Formula  Symmetry  Case  Functional  Result
F6FeNb  #225  In substituting for Nb, on 1 of 4 sublattice sites  GGA-PBEsol  density of states N(E) averaged over approximately EF ± 0.4 eV 0.485 states/eV per atom; near-EF spin polarization -97.66 %; net μ_spin per cell 14 μB; maximum spin magnetic moment on a single atom 3.525 μB
WFe4Al  F-43m  neutral Al-on-Fe antisite, 24-atom cell  r²SCAN  avg. 1NN radial relaxation around the defect (+ outward, − inward) 0.019 angstrom; displacement d_max of the most displaced host atom 0.041 angstrom